Simulation summary

monoclinic ZrO2 (space group P21/c), Cl on O's site next to F on O's site, charge +1, spin 1/2, on the O site with 3 Zr at a mean 2.09 Å and the O site with 3 Zr at a mean 2.09 Å, about C1 symmetry, nucleus: Zr with 7 O at 2.05 to 2.28 Å, 3.18 Å from the atom with the most spin by r²SCAN on HSE06 geometries (remark: not checked against measurements) => ⁹¹Zr quadrupole coupling constant CQ -10.1 MHz